Computed values

Ti2MnRh2CoAl2 (space group P-4m2), point defect Ni_Co, 1 in 4
functional: PBEsol
remark: doubtful: the average over energy may be far from the value at the Fermi level itself, and can even change the other way
density of electronic states g(E) within roughly 0.4 eV on either side of the Fermi level: 0.507 states/eV per atom

HfVGe (space group P4/nmm), (100) surface plane, 3.7 Å film
functional: HSE06
theoretical E_gap: 0.00 eV

ScTi3 (space group Pmmn), (001) surface, 20.9 Å film
functional: GAM
remark: doubtful: it includes the strain energy of another functional's geometry
surface energy: 2.07 J/m2

Ba5Sb4 (space group P21/c), point defect S_Sb (7-fold site), 1 in 16
functional: PBEsol
total magnetization of the cell: 1 Bohr magnetons

TaSn2 (space group I4/mcm), (101) surface plane, 4.3 Å film
functional: rVV10
remark: doubtful: the cells may differ in a second way, such as a distortion that only some of them made, so their differences needn't come from the stated change
workfunction: 4.46 eV

RaAg2SnSe4 (space group I222), (010) surface plane, 11.3 Å film
functional: HISS
electron affinity (EA): 3.85 eV

Ca3MgO4 (space group P4/mmm), neutral Mg-on-Ca antisite (site 2 of 2), 32-atom cell
functional: PBEsol
theoretical largest eigenvalue gap in the neighborhood of the Fermi level: 3.767 eV
theoretical HOMO-LUMO energy gap ΔEHL: 3.767 eV

Ba2Ru7O18 (space group P-1)
functional: r2SCAN+D3(BJ)-ATM
remark: doubtful
density of electronic states g(E) within roughly 0.4 eV on either side of the Fermi level: 0.344 states/eV per atom
spin polarization ratio near the Fermi energy: -14.92 %
largest single-site spin moment (m_max): 1.286 Bohr magnetons

Ge3Si (space group I-42d), (110) surface, 15.9 Å film, hydrogen-capped
functional: PBEsol
electron affinity (EA): 3.55 eV

ScZr8 (space group I4/mmm), (001) surface plane, 4.4 Å film
functional: PBEsol
workfunction: 3.94 eV

Mg2ZnO3 (space group P4/nmm), (001) surface plane, 12.7 Å film
functional: r²SCAN
theoretical E_gap: 2.10 eV

Ca2Pd4Ga3Sn (space group P-4m2)
functional: HSE06
density of electronic states g(E) within roughly 0.4 eV on either side of the Fermi level: 0.387 states/eV per atom